## cubic Al (No. 225), pulled along [100] under a steady isostatic pressure of 4 GPa, otherwise free to deform, stress and strain zeroed after pressurization
r²SCAN results
remark: past the first instability in r2SCAN
d(Al–Al) (most elongated Al–Al bond, tensile strain ε = 35%): 3.251 Å
d(Al–Al) (most elongated Al–Al bond, tensile strain ε = 37.5%): 3.290 Å
d(Al–Al) (most elongated Al–Al bond, tensile strain ε = 40%): 3.329 Å